HSE06 predicts that an ordered In0.5Al0.5P0.5As0.5(11-20) slab in No. 160 (10.3 Å thick) has an ionization potential of 5.56 eV.
PBE gives the (11-20) surface of NiAgAl2 in R-3m (4.2 Å film) an E_vac − EF of 4.39 eV.
PBE gives a wurtzite-derived ZnSiN2(100) slab (7.9 Å thick) an ionization potential of 5.67 eV.
PBE predicts that an α-Al(111) slab (18.7 Å thick) has a mean density of states in a window of roughly ±0.2 eV centred on EF of 0.410 states/eV per atom.
r2SCAN gives ordered Ga0.5Al0.5P in No. 156 a mean atomic volume of 20.4 Å3/atom.
PBE gives TiNb2Mo2N5 in P3m1 a ΔEf of -0.91 eV/atom.
PBEsol gives a 2D slab of BiScSb2Se6 (remark: doubtful) an ionization potential of 5.81 eV.
LDA predicts that a 2D slab of FeC2N2Te2 in No. 12 (2L) (remark: doubtful) has a conduction band minimum below the vacuum level of 3.90 eV.